ωB97M-V/SMD//B3LYP-D4 predicts that the aqueous oxidation of the Si-Si bond of Si(OH)3-SiH2BH3⁻ (a cluster model of boron-doped silicon) by peracetic acid (3 further explicit waters, etchant at 1 mol/L, multistep oxidation) (remark: this method missed its lab check) has a ΔEel(separated reactants → product complex) of -612.2 kJ/mol.